First-principles data

Th2N2BrCl in P21/m, +3% biaxial strain in the (001) plane, other dimensions held; r²SCAN; strain energy: 16.98 meV/atom; average in-plane stress (tensile positive): 3.987 GPa
ZnHgSSe in P3m1; CHGNet 0.3.0+D3(BJ) (machine-learned potential) (remark: without LO-TO splitting); highest optical phonon frequency at Γ: 269 1/cm
SnNi₃Nb₃GeSi₂ in Pm; GGA-PBEsol; density of states N(E) averaged over approximately EF ± 0.2 eV: 0.604 states/eV per atom
Ni₃PtGeSi₃ in Pm, -0.8% biaxial strain in the (001) plane; rVV10; average volume per atom: 13.7 Å³/atom
Pb₂AsTaO₆ in Amm2, -2% uniaxial strain along [001]; GGA-PBEsol; strain energy: 1.541 meV/atom; uniaxial stress (+ tensile, − compressive): -1.418 GPa
Au₃InO₂ in Pmma; GGA-PBE (remark: without LO-TO splitting); highest optical phonon frequency at Γ: 520 1/cm
wurtzite AlP in P63mc; GGA-PBE; directionally averaged hole effective mass (harmonic mean): 0.436 m_0; VRH shear modulus G: 45.32 GPa; E_Hill: 114.9 GPa; stiffness matrix element C11: 149.2 GPa; stiffness matrix element C12: 56.16 GPa
MgCd3S4 in Amm2; WC; me*: 0.15 m_0